DFT results

Calculations on AgFeV2O7 [P-1] (temperature: 300, mass of: Ag, mass: 23.0) with Boltzmann equation in r²SCAN+U, with Ag's mass set to 23 (remark: without scattering by spins) yield an average lattice thermal conductivity at 300 K (BTE, r2SCAN+U) with the atomic mass of one element changed of 2.17 W/mK, a maximum directional κ_lat at T = 300 K from the phonon BTE with r²SCAN+U force constants and an artificial mass for one element of 2.33 W/mK, a κ_lat along the lowest-conductivity axis (T = 300 K, BTE, r²SCAN+U, mass of one atomic species changed) of 2.01 W/mK, a r²SCAN+U Boltzmann-transport phonon thermal conductivity anisotropy factor (maximum/minimum) at 300 K with one element's atomic mass altered of 1.16, an average κ_L without isotope scattering at 300 K (r2SCAN+U BTE, one element's mass changed) of 2.18 W/mK and a lattice thermal conductivity along the a axis at 300 K from the Boltzmann transport equation using r²SCAN+U, with the mass of one element altered of 2.20 W/mK. With Boltzmann equation in r²SCAN+U, with Ta's mass set to 41.5, we obtain for Mg2Ni2Ta2O9 [P-3c1] (temperature: 300, grain: 50, mass of: Ta, mass: 41.5) (remark: without scattering by spins) an average lattice thermal conductivity at 300 K (BTE, r2SCAN+U) with the atomic mass of one element changed of 8.27 W/mK, a maximum directional κ_lat at T = 300 K from the phonon BTE with r²SCAN+U force constants and an artificial mass for one element of 8.30 W/mK, a κ_lat along the lowest-conductivity axis (T = 300 K, BTE, r²SCAN+U, mass of one atomic species changed) of 8.20 W/mK, a r²SCAN+U Boltzmann-transport phonon thermal conductivity anisotropy factor (maximum/minimum) at 300 K with one element's atomic mass altered of 1.01, an average κ_L without isotope scattering at 300 K (r2SCAN+U BTE, one element's mass changed) of 8.39 W/mK and a lattice thermal conductivity along the a axis at 300 K from the Boltzmann transport equation using r²SCAN+U, with the mass of one element altered of 8.30 W/mK. With Boltzmann equation in r²SCAN+U, with Mg's mass set to 300, we obtain for Cu3MgFe2O8 [C2/m] (temperature: 300, grain: 20, mass of: Mg, mass: 300.0) (remark: without scattering by electrons or spins) an average lattice thermal conductivity at 300 K (BTE, r2SCAN+U) with the atomic mass of one element changed of 11.58 W/mK, a maximum directional κ_lat at T = 300 K from the phonon BTE with r²SCAN+U force constants and an artificial mass for one element of 12.45 W/mK, a κ_lat along the lowest-conductivity axis (T = 300 K, BTE, r²SCAN+U, mass of one atomic species changed) of 10.23 W/mK, a r²SCAN+U Boltzmann-transport phonon thermal conductivity anisotropy factor (maximum/minimum) at 300 K with one element's atomic mass altered of 1.22, an average κ_L without isotope scattering at 300 K (r2SCAN+U BTE, one element's mass changed) of 12.29 W/mK and a lattice thermal conductivity along the a axis at 300 K from the Boltzmann transport equation using r²SCAN+U, with the mass of one element altered of 10.23 W/mK. With Boltzmann equation in r²SCAN+U, with Na's mass set to 133, we obtain for Na2Cu5Si4O14 [P-1] (temperature: 300, mass of: Na, mass: 133.0) (remark: without scattering by spins) an average lattice thermal conductivity at 300 K (BTE, r2SCAN+U) with the atomic mass of one element changed of 3.49 W/mK, a maximum directional κ_lat at T = 300 K from the phonon BTE with r²SCAN+U force constants and an artificial mass for one element of 4.84 W/mK, a κ_lat along the lowest-conductivity axis (T = 300 K, BTE, r²SCAN+U, mass of one atomic species changed) of 1.43 W/mK, a r²SCAN+U Boltzmann-transport phonon thermal conductivity anisotropy factor (maximum/minimum) at 300 K with one element's atomic mass altered of 3.39, an average κ_L without isotope scattering at 300 K (r2SCAN+U BTE, one element's mass changed) of 3.50 W/mK and a lattice thermal conductivity along the a axis at 300 K from the Boltzmann transport equation using r²SCAN+U, with the mass of one element altered of 3.01 W/mK. Calculations on SrMn2O(PO4)2 [C2] (temperature: 300, mass of: Sr, mass: 226.0) with Boltzmann equation in r²SCAN+U, with Sr's mass set to 226 (remark: without scattering by spins) yield an average lattice thermal conductivity at 300 K (BTE, r2SCAN+U) with the atomic mass of one element changed of 2.03 W/mK, a maximum directional κ_lat at T = 300 K from the phonon BTE with r²SCAN+U force constants and an artificial mass for one element of 3.11 W/mK, a κ_lat along the lowest-conductivity axis (T = 300 K, BTE, r²SCAN+U, mass of one atomic species changed) of 1.02 W/mK, a r²SCAN+U Boltzmann-transport phonon thermal conductivity anisotropy factor (maximum/minimum) at 300 K with one element's atomic mass altered of 3.04, an average κ_L without isotope scattering at 300 K (r2SCAN+U BTE, one element's mass changed) of 2.03 W/mK and a lattice thermal conductivity along the a axis at 300 K from the Boltzmann transport equation using r²SCAN+U, with the mass of one element altered of 3.09 W/mK. With Boltzmann equation in r²SCAN+U, with Mg's mass set to 52, we obtain for MgTi2O5 [C2/c] (temperature: 300, mass of: Mg, mass: 52.0) an average lattice thermal conductivity at 300 K (BTE, r2SCAN+U) with the atomic mass of one element changed of 7.61 W/mK, a maximum directional κ_lat at T = 300 K from the phonon BTE with r²SCAN+U force constants and an artificial mass for one element of 8.45 W/mK, a κ_lat along the lowest-conductivity axis (T = 300 K, BTE, r²SCAN+U, mass of one atomic species changed) of 7.18 W/mK, a r²SCAN+U Boltzmann-transport phonon thermal conductivity anisotropy factor (maximum/minimum) at 300 K with one element's atomic mass altered of 1.18, an average κ_L without isotope scattering at 300 K (r2SCAN+U BTE, one element's mass changed) of 7.68 W/mK and a r2SCAN+U BTE mode-averaged phonon linewidth normalized by frequency at 300 K with mass substitution on one element of 2.43 %. Calculations on Ca3Cu2O5 [Immm] (temperature: 300, mass of: Ca, mass: 87.6) with Boltzmann equation in r²SCAN+U, with Ca's mass set to 87.6 (remark: without scattering by spins) yield an average lattice thermal conductivity at 300 K (BTE, r2SCAN+U) with the atomic mass of one element changed of 5.76 W/mK, a maximum directional κ_lat at T = 300 K from the phonon BTE with r²SCAN+U force constants and an artificial mass for one element of 6.70 W/mK, a κ_lat along the lowest-conductivity axis (T = 300 K, BTE, r²SCAN+U, mass of one atomic species changed) of 5.03 W/mK, a r²SCAN+U Boltzmann-transport phonon thermal conductivity anisotropy factor (maximum/minimum) at 300 K with one element's atomic mass altered of 1.33, an average κ_L without isotope scattering at 300 K (r2SCAN+U BTE, one element's mass changed) of 5.80 W/mK and a lattice thermal conductivity along the a axis at 300 K from the Boltzmann transport equation using r²SCAN+U, with the mass of one element altered of 5.55 W/mK. Calculations on GaCrTeO6 [P42nm] (temperature: 300, mass of: Cr, mass: 103.0) with Boltzmann equation in r²SCAN+U, with Cr's mass set to 103 (remark: without scattering by spins) yield an average lattice thermal conductivity at 300 K (BTE, r2SCAN+U) with the atomic mass of one element changed of 30.84 W/mK, a maximum directional κ_lat at T = 300 K from the phonon BTE with r²SCAN+U force constants and an artificial mass for one element of 36.65 W/mK, a κ_lat along the lowest-conductivity axis (T = 300 K, BTE, r²SCAN+U, mass of one atomic species changed) of 27.94 W/mK, a r²SCAN+U Boltzmann-transport phonon thermal conductivity anisotropy factor (maximum/minimum) at 300 K with one element's atomic mass altered of 1.31, an average κ_L without isotope scattering at 300 K (r2SCAN+U BTE, one element's mass changed) of 31.76 W/mK and a lattice thermal conductivity along the a axis at 300 K from the Boltzmann transport equation using r²SCAN+U, with the mass of one element altered of 27.94 W/mK. Calculations on LaCr3(BO3)4 [R32] (temperature: 300, mass of: B, mass: 1.0) with Boltzmann equation in r²SCAN+U, with B's mass set to 1 (remark: without scattering by spins) yield an average lattice thermal conductivity at 300 K (BTE, r2SCAN+U) with the atomic mass of one element changed of 8.24 W/mK, a maximum directional κ_lat at T = 300 K from the phonon BTE with r²SCAN+U force constants and an artificial mass for one element of 8.51 W/mK, a κ_lat along the lowest-conductivity axis (T = 300 K, BTE, r²SCAN+U, mass of one atomic species changed) of 8.11 W/mK, a r²SCAN+U Boltzmann-transport phonon thermal conductivity anisotropy factor (maximum/minimum) at 300 K with one element's atomic mass altered of 1.05, an average κ_L without isotope scattering at 300 K (r2SCAN+U BTE, one element's mass changed) of 8.26 W/mK and a lattice thermal conductivity along the a axis at 300 K from the Boltzmann transport equation using r²SCAN+U, with the mass of one element altered of 8.11 W/mK. Calculations on mcconnellite (CuCrO2) (temperature: 300, mass of: Cr, mass: 69.7) with Boltzmann equation in r²SCAN+U, with Cr's mass set to 69.7 (remark: without scattering by spins) yield an average lattice thermal conductivity at 300 K (BTE, r2SCAN+U) with the atomic mass of one element changed of 59.99 W/mK, a maximum directional κ_lat at T = 300 K from the phonon BTE with r²SCAN+U force constants and an artificial mass for one element of 68.14 W/mK, a κ_lat along the lowest-conductivity axis (T = 300 K, BTE, r²SCAN+U, mass of one atomic species changed) of 55.92 W/mK, a r²SCAN+U Boltzmann-transport phonon thermal conductivity anisotropy factor (maximum/minimum) at 300 K with one element's atomic mass altered of 1.22, an average κ_L without isotope scattering at 300 K (r2SCAN+U BTE, one element's mass changed) of 61.65 W/mK and a lattice thermal conductivity along the a axis at 300 K from the Boltzmann transport equation using r²SCAN+U, with the mass of one element altered of 55.92 W/mK.